DFT results

formula & space group & case & functional & remark & surface energy σ [J/m2] \\
\hline
Ir2Si & Fm-3m & (311) surface, 11.8 Å film & DFT-r2SCAN & - & 2.48 \\
tetragonal Hf$_2$Ir (100) surface & I4/mmm & 4.9 Å thin film & SG4 & - & 2.78 \\
monoclinic In$_2$GaP$_2$Sb (010) surface & Cm & 6.3 Å thin film & SCAN+rVV10 & doubtful: it includes the strain energy of another functional's geometry & 0.71 \\
tetragonal BaPdInSn$_2$ (100) surface & I4mm & 4.8 Å thin film & DFT (LDA) & doubtful: it includes the strain energy of another functional's geometry & 0.88 \\
Mg2InBi & Pmmn & (001) surface, 10.5 Å film & DFT-HSE06 & doubtful: it includes the strain energy of another functional's geometry & 0.30 \\
monoclinic Y$_8$C$_4$Bi (110) surface & C2/m & 10.4 Å thin film & DFT-r2SCAN & - & 1.20 \\
In3Al2P3Sb2 & Cm & (010) surface, 6.3 Å film & r2SCAN+rVV10+SOC & doubtful: it includes the strain energy of another functional's geometry & 0.78 \\
tetragonal ordered Mg$_{0.6}$Hg$_{0.4}$Se (100) surface & I-4m2 & 8.5 Å thin film & DFT-HSE06 & - & 0.33 \\
AgZnTe2 & I-42d & (110) surface, 8.8 Å film & vdW-DF2 & doubtful: it includes the strain energy of another functional's geometry & 0.29 \\
orthorhombic CaLaNiCu (010) surface & Amm2 & 3.9 Å thin film & DFT-r2SCAN & - & 0.87 \\
tetragonal Cd$_3$Zn$_2$SeTe$_4$ (100) surface & I-4m2 & 6.6 Å thin film & BEEF-vdW & doubtful: it includes the strain energy of another functional's geometry & 0.27 \\
tetragonal Ti$_5$Se$_4$ (001) surface & I4/m & 6.9 Å thin film & DFT-HSE06 & doubtful: it includes the strain energy of another functional's geometry & 1.35 \\
TaNb6Ru7 & C2/m & (100) surface, 9.2 Å film & DFT-HSE06 & doubtful: it includes the strain energy of another functional's geometry & 2.91 \\
orthorhombic CaPd$_2$Sn (010) surface & Pmmn & 10.2 Å thin film & PET-MAD-S 1.6 (machine-learned potential) & - & 1.20 \\
tetragonal W$_2$Mo (001) surface & I4/mmm & 9.4 Å thin film & DFT (LDA) & doubtful: it includes the strain energy of another functional's geometry & 4.40 \\
orthorhombic MoIr$_2$ (001) surface & Cmcm & 10.9 Å thin film & DFT-r2SCAN & - & 2.84 \\
tetragonal HfTiCu (110) surface & I4mm & 4.3 Å thin film & DFT-r2SCAN & - & 2.02 \\
tetragonal BaRu$_2$BP (100) surface & I4mm & 6.0 Å thin film & TM & doubtful: it includes the strain energy of another functional's geometry & 1.95 \\
cubic ZrPtIn (110) surface & F-43m & 4.5 Å thin film & r2SCAN+SOC & doubtful: it includes the strain energy of another functional's geometry & 1.53 \\
tetragonal Ti$_3$MoCo$_2$ (101) surface & P4/mmm & 5.7 Å thin film & MACE-MPA-0 (machine-learned potential) & - & 2.45 \\
trigonal cesium hexafluoroplatinate(IV) & P-3m1 & (11-20) slab, 9.3 Å thin film & HSEsol & doubtful: it includes the strain energy of another functional's geometry & 0.29 \\
orthorhombic Y$_3$C (010) surface & Immm & 9.9 Å thin film & DFT-HSE06 & doubtful: it includes the strain energy of another functional's geometry & 0.82 \\
Hg4ZnSe2Te3 & Imm2 & (100) surface, 4.4 Å film & DFT-r2SCAN & - & 0.15 \\
tetragonal V$_7$Sn (100) surface & I4/mmm & 10.6 Å thin film & DFT (LDA) & doubtful: it includes the strain energy of another functional's geometry & 2.50 \\